formula; symmetry; case; method; remark; result
Hf2MoSe4Te2; #187; using the W2MoSe4Te2 cell parameters; vdW-DF-cx; -; density of states within about 0.2 eV of the Fermi level 0.318 states/eV per atom
SbGa2NAs2; Imm2; -; DFT (PBEsol); -; density of states within about 0.2 eV of the Fermi level 0.314 states/eV per atom
NpFe2Si2; I4/mmm; +3% biaxial strain in the (001) plane; DFT (PBEsol); -; "density of states within about 0.2 eV of the Fermi level 2.048 states/eV per atom; spin polarisation near the Fermi level 72.08 %; largest spin moment on one atom 3.140 μB; energy relative to the unstrained cell 23.09 meV/atom; mean in-plane stress, positive in tension 8.961 GPa"
UCoSb; #216; -; BEEF-vdW; doubtful; "density of states within about 0.2 eV of the Fermi level 2.032 states/eV per atom; mean Fermi velocity 0.567 10⁵ m/s; spin polarisation near the Fermi level 99.07 %; shear modulus (Hill average) 44.13 GPa; Young's modulus (Hill average) 115.5 GPa; elastic constant C11 206.3 GPa"